Computed values

formula & symmetry & system & theory & remark & result \\
\hline
hydroxylated α-Al2O3(0001), with 15.3 bridging OH per nm² & - & surface O atom (bonded to H and 2 Al, and to Al of the adsorbate; donating 2 H bonds to O; 0.1 Å above the adsorbate-free surface's top heavy atom) beside intact adsorbed AlH3(NEtMe2), coverage 0.73 per nm² & r²SCAN on r²SCAN+rVV10 geometries & - & ground-state Bader charge of O -1.56 e; QTAIM charge of O in the presence of the core hole, including the hole's charge -1.14 e \\
copper & Fm$\bar{3}$m & randomly distributed substitutional Cl on Cu sites, 12.0 per 100 lattice sites & LDA on PBEsol geometries & the lattice partly rebuilt itself on relaxing; a cell changed shape, which a film might not allow & DOS at E$_F$ 0.26 states/(eV atom) \\
α-cristobalite SiO$_2$(101) at a hydroxyl coverage of 4.9 nm⁻² (one OH per silanol Si) & - & reaction O-Zr(NEtMe)3* + H2O + H2O → O-Zr(NEtMe)2(OH)* + HNEtMe + H2O (co-reactant's ligand exchange; following O-H* + Zr(NEtMe)4 → O-Zr(NEtMe)3* + HNEtMe; the grafted Zr is bonded to one O and one OH of the surface), 1.63 nm² cell & r²SCAN+rVV10 & other bonds change too; charges from the smooth valence density & Bader partial charge q of the Zr reaction center in the transition state 2.52 e; Bader partial charge q of the N reaction center in the transition state -1.24 e \\
palladium & Fm$\bar{3}$m & scandium replacing palladium at the pure edge (1/2)⟨110⟩ dislocation, Burgers vector 1/2⟨110⟩, line along ⟨112⟩, glide plane (111), one defect per 9.5 Å of line & PBEsol & - & nearest-neighbor distance of Sc in the bulk 2.74 Å; net charge on the scandium atom from Löwdin population analysis, in the bulk 0.39 e \\
an extra Rh atom in phosphosilicate glass with one P to eight Si & - & mean over cells' lowest sites & r²SCAN+rVV10 on r²SCAN geometries & not checked against measurements; the glass is a bond-switching model & ε(2+/1+) − E$_v$ 0.85 eV; ε(1+/0) − E$_v$ 2.99 eV; ε(0/1-) − E$_v$ 3.91 eV \\
a-MgSiO$_3$ & - & one Ar atom, at one cell's bottleneck, in a ring of 3 Mg, 3 Si and 6 O atoms, centred 2.03 Å from the nearest atom of the undisturbed glass, closest contact Ar to O 2.60 Å & r²SCAN+rVV10 & a learned potential made the glass; bonds of the glass change; one of the path's saddles is unconfirmed, so the barrier may be too low; a lower path may be missing & length of the jump through the saddle point 4.6 Å; Δr$_{max}$ of the glass atoms (initial to final state of the jump) 2.3 Å; barrier height of that single hop above the higher of its two minima, at coarser numerical settings 0.70 eV; single-hop migration barrier from the deeper site (coarser settings) 2.48 eV \\
rutile germanium dioxide & P4$_2$/mnm & niobium incorporated on the germanium sublattice, in its lowest form at each charge & HSE06 & not checked against measurements & relaxation volume for q = +1, E$_F$ at the VBM 7.2 Å3; relaxation volume in charge state +1 with the Fermi level at the conduction band minimum 15.7 Å3; linear strain dependence of the formation energy under in-plane biaxial tension on (001), defect charge +1, Fermi level pinned at the valence band edge -119 meV/%; formation energy change per unit tensile strain under [100] uniaxial stress, q = +1, E$_F$ at the valence band maximum -33 meV/% \\
amorphous In-Zn mixed oxide with a molar In-to-Zn ratio of 2:1 & - & O atom (neighbours In at 2.08 Å (which has 6 O), In at 2.12 Å (5 O), In at 2.14 Å (5 O)), defect-free, quenched sample 4, 1 eV broadening, energy scale calibrated to ZnO's measured peak & r²SCAN with half a core hole & such values missed their lab check; a learned potential made the glass & O K-edge absorption onset at a cross section of 0.25 Mb 531.00 eV; E$_{centroid}$ (O K-edge XAS, 528–548 eV) 538.31 eV; oxygen K-edge absorption peak energy (1st of 4 peaks) 533.0 eV; E$_{peak}$ (O K-edge XAS, 2nd of 4 peaks) 539.5 eV; O K-edge absorption peak energy (3rd of 4 peaks) 542.1 eV; oxygen K-edge absorption peak energy (4th of 4 peaks) 547.0 eV \\
MFM capacitor at V = 0 (film: Pca21 Hf$_{0.5}$Zr$_{0.5}$O$_2$ (001), both electrodes: TiN (111) with N termination) & - & 8 cation planes thick, ordered alloy, rock-salt TiN strained to fit the film, abrupt single-domain model, polarization counted from cubic fluorite, with 1 O added for each outermost cation at its top interface, polarized away from the top interface & PBEsol with a finer k-mesh on r²SCAN+rVV10 geometries & the same calculation in HSE06 missed its lab check; an electrode reconstructed; sensitive to spin & electron injection barrier at the electrode from which the polarization points away 3.38 eV; electron Schottky barrier height with polarization pointing toward the interface 3.93 eV; hole Schottky barrier height with polarization pointing away from the interface 0.69 eV; hole barrier height for polarization directed toward the interface 0.14 eV \\
H_i in a-In-Mg-O (In:Mg = 5:1) & - & 145-atom sample no. 1 & r²SCAN + transition-state theory & a learned potential made the glass; not checked against measurements & proton-to-deuteron diffusion coefficient ratio at 100 °C 2.1; proton-to-deuteron diffusion coefficient ratio at 200 °C 1.7; proton-to-deuteron diffusion coefficient ratio at 300 °C 1.6; proton-to-deuteron diffusion coefficient ratio at 400 °C 1.5 \\
a-InGaZnO$_4$ with OH coverage of 6.9 nm⁻² & - & N atom (bonded to 2 C and Ta, and to Ga of the surface) of intact adsorbed Ta(NMe2)5, coverage 0.86 per nm² & PBEsol ΔSCF on r²SCAN+rVV10 geometries & not checked against measurements; one small patch, and a learned potential made the glass; the surface is metastable, as it has a lower form; at best metastable, as a reacted form is lower & ΔBE(N 1s) referenced to N with 2 C neighbors and one Ta neighbor in gaseous Ta(NMe2)5, 5-atom average 0.02 eV \\
OOH adsorbed on Mo(110) precovered with 10.7 O per nm² & - & 1.12 nm² cell & r²SCAN+rVV10//rev-vdW-DF2 & the same calculation in rev-vdW-DF2 missed its lab check on clean surfaces; a bond is so stretched that an adsorbate may be little more than its pieces; a pose with a barely broken bond is lower; includes a transfer of charge that depends on the cell, and is probably overstated; an adsorbed state may be short-lived; the layer has a lower arrangement that the search missed & formation energy relative to H$_2$O(g) and H$_2$(g) 2.00 eV \\
SiH3F adsorbed on Si-terminated ZrSi2(021) (axes c < a < b) & - & - & detailed balance with unit sticking on optB88-vdW//rev-vdW-DF2 & the same calculation in rev-vdW-DF2 missed its lab check on binding energies & log₁₀ of the desorption rate coefficient in s⁻¹ at 200 °C 10.9; log₁₀ of the desorption rate coefficient in s⁻¹ at 300 °C 11.7; log₁₀ of the desorption rate coefficient in s⁻¹ at 400 °C 12.1 \\
H$_2$SO$_5$ oxidation of the Si–H bond in Si(OSiH$_3$)$_2$(SiH$_3$)-H in water (cluster model of native oxide on Si) & - & 3 further explicit waters, etchant at 1 mol/L, its parts already together, multistep oxidation & ωB97M-V/SMD//B3LYP-D4 & this method missed its lab check; a structure keeps a stray imaginary mode & ΔE$_{el}$(separated reactants → intermediate adduct) 8.5 kJ/mol \\
reaction Ru(EtCp)(dmpd)* → Ru(EtCp)* + dmpd* on Ru(10-15) precovered with 5.9 CO per nm² & - & 1.69 nm² cell, dmpd: 2,4-dimethylpentadienyl & rev-vdW-DF2 & this method missed its lab check on clean surfaces' barriers; the barrier may be too high, as the path starts above the reactants' lowest state; the clean surface was searched harder than the layer; only an estimate, as no saddle converged & transition-state energy relative to that on the clean surface, both referenced to the gas phase 0.67 eV \\
the reaction AlH2* → AlH* + H* on Al-terminated D023-ZrAl3(110) & - & - & RPBE//rev-vdW-DF2 & - & activation barrier relative to the adsorbed reactant 0.27 eV \\
fluorine-modified reconstructed m-HfO$_2$(001), with O replaced by 2 F (11.4 per 100 Å²) & - & recoil ejection of HfF from the surface, kick along the outward normal to the group HfF as a whole with ligands that it shared with its neighbours, which has 2 Hf-O, 4 Hf-F and 1 F-Hf bonds to the surface and whose Hf lies 1.22 Å below the highest atom, 1.06 nm² cell at 0 K & HSE06 on r²SCAN geometries & not checked against measurements & E$_{removal}$ (neutral HfF to infinite separation, unrelaxed) 22.44 eV \\
m-zirconia & - & chlorine–vacancy defect pair (Cl$_\text{O}$–V$_\text{Zr}$), charge -1, on the O site with 3 Zr at 2.05 to 2.16 Å & r²SCAN & such values missed their lab check & O 1s XPS binding energy shift from the pristine host (initial-state approximation, one atom 4.0 Å away from the defect center) -0.07 eV; O 1s XPS binding energy shift from the pristine host (initial-state approximation, one atom 4.9 Å away from the defect center) -0.42 eV \\
a-InGaZnO (In:Ga:Zn = 1:2:1) & - & Ga atom (with a share of the trapped electrons; neighbours O at 1.89, 1.94 and 1.95 Å; nearest metal In at 2.81 Å; 1.81 Å from the defect) at an O vacancy with one H 3.9 Å away (charge -1; as H on metal; the missing O was bonded to 1 In, 2 Ga and 1 Zn; the metals nearest to the vacant site are Ga at 1.8 Å, In at 2.0 Å, In at 2.2 Å, Zn at 2.5 Å and In at 3.2 Å) & r²SCAN ΔSCF & not checked against measurements; a learned potential made the glass; the structure isn't a minimum in HSE06; metals trap two of the electrons, and in HSE06 such forms are almost never as stable as charge +1; without the cell's charged background, about 0.2 eV higher per unit of positive charge & XPS chemical shift ΔE$_b$ of the Ga 2p level relative to its mean in the defect-free film -0.81 eV \\
fragmentation of surface-bound Ir(acac)(CO)$_2$ into Ir(CO)$_2$ and acac adsorbates on iridium (100) & - & acac: acetylacetonate & rev-vdW-DF2 & this method missed its lab check; it probably has a faster way to split; only an estimate, as no saddle converged & activation barrier relative to the adsorbed reactant 0.56 eV; E$_a$,app (from the gas-phase reactant) -2.91 eV \\
a-InGaZnO (In:Ga:Zn = 1:1:4) & - & In atom (bonded to 4 O; 3.63 Å from the defect) at an O vacancy (charge +2; the missing O was bonded to 1 In, 1 Ga and 2 Zn; nearest metals Zn at 2.6 Å, In at 2.6 Å, Ga at 2.7 Å, Zn at 2.8 Å and Ga at 3.2 Å) & r²SCAN & such values missed their lab check, which had only other elements; a learned potential made the glass & ¹¹⁵In quadrupolar coupling constant C_Q 234 MHz; asymmetry parameter η of the electric field gradient tensor 0.37 \\
amorphous Ga-Zn mixed oxide with a molar Ga-to-Zn ratio of 2:1 & - & O atom (bonded to 2 Ga and 1 Zn; 3.05 Å from the defect) at an O vacancy (charge 0; the missing O was bonded to 2 Ga and 1 Zn; nearest metals Ga at 1.5 Å, Ga at 1.6 Å, Zn at 1.6 Å, Zn at 3.7 Å and Ga at 3.8 Å) & HSE06 on r²SCAN geometries & such values missed their lab check; a learned potential made the glass & NQCC C_Q for ¹⁷O -4.48 MHz \\
gaseous Mo(MeCp) & - & name: (methylcyclopentadienyl)molybdenum & B2GP-PLYP-D3(BJ)//ωB97X-D3(BJ) & this method's mean absolute error is over its lab check's limit & adiabatic electron affinity 0.93 eV \\
a-InGaZnO (In:Ga:Zn = 1:4:1) & - & Ga atom (bonded to 4 O; 3.52 Å from the defect) at an O vacancy (charge +2; the missing O was bonded to 1 Ga and 2 Zn; nearest metals Ga at 2.2 Å, Zn at 2.4 Å, Zn at 2.6 Å, Ga at 3.2 Å and Ga at 3.5 Å) & r²SCAN & such values missed their lab check; a learned potential made the glass; includes a lasting rearrangement of the glass & C_Q(⁷¹Ga) -18.8 MHz; asymmetry parameter η of the electric field gradient tensor 0.51 \\
wurtzite AlN & P63mc & B on Al's site next to a vacancy of N, charge +2, spin 1/2, about Cs symmetry, nucleus: N with 4 Al at 1.83 to 1.93 Å, 3.12 Å from the atom with the most spin, mean of 2 alike & r²SCAN on HSE06 geometries & in a test radical the isotropic part was over 25% off the all-electron value & ¹⁴N isotropic hyperfine coupling constant 5.82 MHz; nitrogen-14 anisotropic hyperfine parameter (A∥ − a)/2 1.55 MHz \\
zinc-blende ZnSe & F$\bar{4}$3m & boron incorporated on the selenium sublattice, charge -1, 2 unpaired electrons, no free-carrier scattering, 1e20 defects/cm³ & HSE06 (partly with r²SCAN force constants) + T-matrix and Boltzmann transport & the same calculation in r2SCAN missed its lab check on dopants that give free carriers; leaves out scattering by the defect's spin or reorientation; from a small supercell, whose images affect the defect strongly & lattice thermal conductivity at 300 K with defect scattering from the mass difference only 15.9 W/m-K \\
a 2-atom Fe cluster on bare GaN(10-10) & - & lowest form found, unreacted with the surface & rev-vdW-DF2 & the same calculation in r2SCAN+rVV10 missed its lab check; the intact adatom is only metastable & island binding energy per atom with respect to well-separated adatoms (> 0 if bound) 0.71 eV; reaction energy for cluster(N) → cluster(N−1) + isolated adatom, all adsorbed 1.42 eV \\
pentatitanium trisilicide & P6$_3$/mcm & potassium incorporated on the silicon sublattice, rich limits set by the pure elements or spontaneous vacancies, ignoring other compounds & optB86b-vdW on r²SCAN geometries & not checked against measurements & solution energy of K under Ti-rich conditions, relative to bulk K 5.62 eV; solution energy of K under Si-rich conditions, relative to bulk K 7.69 eV \\
pristine anatase TiO$_2$(101) & - & C atom (bonded to O, and to Ti of the surface) of intact adsorbed CO, coverage 0.86 per nm² & PBEsol ΔSCF on r²SCAN+rVV10 geometries & less sure, as electrons probably drifted into a level that the hole pulls down & C 1s binding energy (referenced to the vacuum level of the adsorbate-free surface, calibrated to one measured line) 294.09 eV \\
amorphous In-Zn mixed oxide with a molar In-to-Zn ratio of 1:5 & - & Zn atom (bonded to 4 O; 3.87 Å from the defect) at interstitial H (charge -1; as a hydroxyl; nearest metals Zn at 2.5 Å, Zn at 2.5 Å, Zn at 2.6 Å, Zn at 2.7 Å and In at 2.9 Å) & HSE06 on r²SCAN geometries & such values missed their lab check; a learned potential made the glass; it may ionize in a larger cell; metals trap two of the electrons, and in HSE06 such forms are almost never as stable as charge +1; includes a lasting rearrangement of the glass & zinc-67 quadrupolar coupling C_Q -20.5 MHz \\
a-InGaZnO (In:Ga:Zn = 3:1:1) & - & Ga atom (neighbours O at 1.82, 1.82 and 1.91 Å; H at 1.56 Å; nearest metal In at 3.01 Å; 1.56 Å from the defect) at an O vacancy holding one H (charge +1; as H on metal; the missing O was bonded to 2 In, 1 Ga and 1 Zn; nearest metals Ga at 1.7 Å, In at 2.2 Å, In at 2.3 Å, Zn at 2.7 Å and Ga at 3.2 Å) & HSE06 ΔSCF on r²SCAN geometries & not checked against measurements; a learned potential made the glass; includes a lasting rearrangement of the glass; without the cell's charged background, about 0.2 eV higher per unit of positive charge & XPS chemical shift ΔE$_b$ of the Ga 2p level relative to its mean in the defect-free film 0.26 eV \\
NH$_2$/NH-terminated β-Si$_3$N$_4$(0001) (6.0 NH$_2$ nm⁻², 6.0 NH nm⁻²) & - & band of the wag of NH2 bonded to Hf and Si (mixed with the twist of NH2 bonded to Hf and Si; the highest in wavenumber of 4 such; one mode per cell) at the reacting site after the step N-H* + HfBr4 → N-HfBr3* + HBr, 1.5 nm² cell & rev-vdW-DF2 & not checked against measurements; the product may have lower forms & IR band intensity per simulation cell (electric field along the surface normal) 36 km/mol \\